Crystal & System & Functional & Remark & Highest harmonic wavenumber of H [cm-1] & Bader charge of H [e] \\
\hline
interstitial H in amorphous Ga-Zn oxide (Ga:Zn = 2:1) & charge -1, with H bonded to Ga at 1.56 Å, Ga at 2.13 Å, and 2.38 Å from the nearest O & DFT (r2SCAN) & a learned potential made the glass; this method's wavenumbers just missed their lab check & 1938 & -0.43 \\
amorphous indium zinc oxide (In:Zn = 1:1 in atomic ratio) with interstitial hydrogen & charge -1, with H bonded to In at 1.80 Å, Zn at 1.90 Å, and 2.70 Å from the nearest O & DFT (r2SCAN) & a learned potential made the glass; this method's wavenumbers just missed their lab check & 1536 & -0.40 \\
one H sitting in an O vacancy of amorphous In-Zn oxide having In:Zn = 1:2 & charge +1, with H bonded to Zn at 1.66 Å, Zn at 1.67 Å, and 2.50 Å from the nearest O & DFT (r2SCAN) & a learned potential made the glass; this method's wavenumbers just missed their lab check & 1631 & -0.44 \\
one H trapped in an O vacancy in amorphous InGaZnO$_{4}$ & charge -1, with H bonded to Zn at 1.66 Å, In at 2.03 Å, and 2.49 Å from the nearest O & DFT (r2SCAN) & a learned potential made the glass; this method's wavenumbers just missed their lab check & 1487 & -0.49 \\
H_i defect in amorphous In-Ga-Zn oxide, cation ratio In:Ga:Zn = 10:1:1 & charge -1, with H bonded to In at 1.78 Å, In at 1.98 Å, and 2.61 Å from the nearest O & DFT (r2SCAN) & a learned potential made the glass; this method's wavenumbers just missed their lab check & 1693 & -0.43 \\
H_i defect in amorphous In-Ga-Zn oxide, cation ratio In:Ga:Zn = 4:1:1 & charge -1, with H bonded to Zn at 1.77 Å, In at 1.81 Å, and 2.45 Å from the nearest O & DFT (r2SCAN) & a learned potential made the glass; this method's wavenumbers just missed their lab check & 1767 & -0.46 \\
O vacancy occupied by a single H atom in amorphous In-Ga-Zn-O (In:Ga:Zn = 1:3:2) & charge +1, with H bonded to Ga at 1.72 Å, Ga at 1.74 Å, and 2.66 Å from the nearest O & DFT (r2SCAN) & a learned potential made the glass; this method's wavenumbers just missed their lab check & 1564 & -0.48 \\
interstitial H in amorphous In-Ga oxide (In:Ga = 2:1) & charge -1, with H bonded to In at 1.75 Å, and 2.49 Å from the nearest O & DFT (r2SCAN) & a learned potential made the glass; this method's wavenumbers just missed their lab check & 1683 & -0.36 \\